## Ca₅Bi₃F in I4/mcm, No. 140, carbon-for-bismuth substitution, site 8h at 0.34 0.84 0, in the growth that favours it most
r²SCAN+rVV10 with HSE06 band edges results
formation energy at the VBM for charge state 0: 2.39 eV
formation energy at the VBM for charge state -1: 2.40 eV

## ZnSc₂O₄ spinel, vacancy on the oxygen sublattice
DFT-HSE06 results
remark: further charges may be stable
transition level ε(2+/+) measured from the VBM: 3.18 eV
transition level ε(2+/+) measured down from the CBM: 1.70 eV
transition level ε(+/0) measured from the VBM: 3.28 eV
transition level ε(+/0) measured down from the CBM: 1.60 eV

## CaAl2Si2-type BaMg₂As₂ in P3̄m1, No. 164, potassium-for-barium substitution
r²SCAN+rVV10 with HSE06 band edges results
transition level ε(0/-) measured from the VBM: 0.04 eV
transition level ε(0/-) measured down from the CBM: 1.63 eV

## MgZrN₂ (100) surface in I4₁/amd, No. 141, MgZrN₂ termination above MgZrN₂, from the bulk band edges
DFT-r2SCAN results
CBM depth below vacuum: 3.23 eV